Within r2SCAN, Ni on Rh's site in RhAl in Pm-3m (remark: not checked against measurements) is found to have an E_f − E_f,min for Ni sites, Rh-rich limit bounded by zero native defect formation energy of 1.30 eV, an E_f − E_f,min for Ni sites, Al-rich limit bounded by zero native defect formation energy of 0.00 eV and a defect formation energy relative to the lowest-energy Ni site, with chemical potentials halfway between their extremes of 0.00 eV.
perovskite SrTiO₃:Zr (1 Zr_Ti per 4 f.u.) ((001) film at -1% biaxial strain, space group P1, pseudocubic axes a ≤ b, single domain at 0 K and fixed strain) was studied in r²SCAN+rVV10 with PBEsol's Born charges and ε∞ (remark: this method missed its lab check; for one orientation of the dopants; the cell is polar, so this may be a frozen ferroelectric's response; r2SCAN+rVV10 missed a lab check of how strain shifts anatase's soft mode; omits the quantum motion that keeps real SrTiO3 non-polar), where its induced OOP polarization at 1 MV/cm (dielectrically softer sense) equals 3.91 μC/cm2 and its stored energy density at an out-of-plane field of 1 MV/cm in the softer direction equals 2.00 J/cm³.
Within LAK on r²SCAN geometries, an O atom (bonded to 1 In, 1 Ga and 2 Zn at 1.94 to 2.24 Å) in a-InGaZnO (In:Ga:Zn = 3:1:2) (defect-free, quenched sample 1) (remark: such values missed their lab check; a learned potential made the glass) is found to have a ¹⁷O C_Q of 2.81 MHz.
Within optB88-vdW//r²SCAN+rVV10, the reaction [C2H3O2]* + AlMe3 → Me* + [C2H3O2]AlMe2* (AlMe3 = trimethylaluminium) at a full inhibitor layer of acetic acid (bound by AcOH + OH* → C2H3O2* + H2O; 5.4 per nm²), less one molecule per cell, on amorphous Al₂O₃ film surface with an areal OH density of 7.2/nm² (1.11 nm² cell) (remark: not checked against measurements; one patch of a glass that a learned potential made; the reference layer relaxed to a lower form; the slab has a lower form) is found to have an apparent barrier (transition state vs. separated reactants) of 0.36 eV and an activation barrier relative to the adsorbed state of 1.86 eV.
An ordered alloy with Si on 1 of 8 N sites in AlN in P63mc (wurtzite structure, neutral Al8N7Si cell of symmetry P3m1, in shear on (10-10) along [-12-10], other stresses relaxed) was studied in RPBE, where its shear stress based on instantaneous area at a shear strain γ of 21% equals 10.4 GPa, its shear stress based on instantaneous area at a shear strain γ of 24.5% equals 11.2 GPa, its shear stress based on instantaneous area at a shear strain γ of 26.6% equals 11.4 GPa, its shear stress based on instantaneous area at a shear strain γ of 28% equals 11.3 GPa and its shear stress based on instantaneous area at a shear strain γ of 28.4% equals 11.2 GPa.
Within r²SCAN on r²SCAN+rVV10 geometries, the adsorbed product of the step O-MoCl4* + H2S → O-MoCl3(SH)* + HCl (earlier: MoCl5 binds at O-H and loses Cl as HCl) on (101) face of alpha-cristobalite SiO₂ carrying 4.9 hydroxyls per square nanometre as single silanols (coverage 0.61 per nm²) (remark: the product may have lower forms) is found to have a vacuum level with the adsorbate relative to that of the adsorbate-free surface of -0.02 eV.
AlCl adsorbed on the W(110) surface was studied in r²SCAN+rVV10//rev-vdW-DF2 (remark: the same calculation in rev-vdW-DF2 missed its lab check on binding energies), where its harmonic-oscillator adsorption free energy at 10 Pa, 200 °C equals -2.22 eV, its harmonic-oscillator adsorption free energy at 10 Pa, 300 °C equals -1.99 eV and its harmonic-oscillator adsorption free energy at 10 Pa, 400 °C equals -1.76 eV.
An O atom (bonded to 1 In, 1 Ga and 1 Zn; 2.68 Å from the defect) at an O vacancy holding two H (charge 0; as two H on metals; the missing O was bonded to 3 In and 1 Zn; nearest metals Zn at 1.9 Å, In at 2.2 Å, In at 2.2 Å, In at 2.3 Å and Ga at 3.1 Å) in amorphous InGaZnO4 (cooled at 3 K/ps) was studied in r2SCAN (remark: not checked against measurements; a learned potential made the glass; with the core hole its sign may differ), where its ΔEB(O 1s, initial state) with respect to the pristine-film O average equals -0.15 eV and its O 1s BE shift (initial state only, same atom, defective minus pristine) equals -0.01 eV.
Ga on Cu's site in CuAl2 in I4/mcm was studied in r²SCAN + defect scattering theory (remark: not checked against measurements), where its orientationally averaged specific residual resistivity (dilute limit) equals 1.15 μΩ cm per at.%, its dilute-limit defect resistivity per at.% for current along a equals 1.22 μΩ cm per at.% and its out-of-plane (c-axis) residual resistivity per at.%, dilute limit equals 1.01 μΩ cm per at.%.
Within DD-r²SCAN, a nearest-neighbor Ti_Hf–Nᵢ pair in monoclinic hafnium dioxide in P2₁/c (in its lowest form at each charge) (remark: not checked against measurements) is found to have a lowest of the three principal elastic dipole components, charge -1, Fermi level pinned to the VBM (positive = lattice dilation) of -5.8 eV, a P2 (principal elastic dipole components ordered P1 ≤ P2 ≤ P3, positive = expansive), q = -1, EF = E_VBM of 5.0 eV and a P1 in the -1 charge state for EF = Ev (elastic dipole principal values ordered P1 ≥ P2 ≥ P3, positive for dilatation of the crystal) of 8.9 eV.
Within ωB97M-V/SMD//B3LYP-D4, Si nitride Si-N bond cleavage by HF₂⁻ (Si(NH₂)₃-NHSi(NH₂)₃ cluster, aqueous phase) (3 further explicit waters, etchant at 1 mol/L, associative path) (remark: this method missed its lab check; probably overstates the barrier, as another protonated group would leave first; ωB97M-V's Si-N barriers are far below those from measured etch rates) is found to have a Gibbs energy of activation at 25 °C taken as the largest increase from the reactants or any preceding minimum of 56.4 kJ/mol, a log₁₀(k_TST/s⁻¹) per bond (25 °C, [etchant] = 1 M) of 2.9 and a log_10 of the per-bond second-order Eyring rate constant (M⁻¹ s⁻¹) at 25 °C in the dilute limit of 7.7.
4H-SiC(0001), with one H on each top Si atom, after adsorbing 24.4 O per nm² (0.98 nm² cell) was studied in r²SCAN+rVV10 (remark: a rebuilt layer, which a real surface needn't reach; from a provisional projection; on the hexagonally stacked one of this polytype's two terraces), where its mean ICOHP per O–Si bond for added O coordinated to 2 Si and lying more than 0.6 Å below at least one of them equals -8.92 eV and its mean O–Si bond index ICOBI for added O located more than 0.6 Å below the topmost of its 2 bonded Si equals 0.76.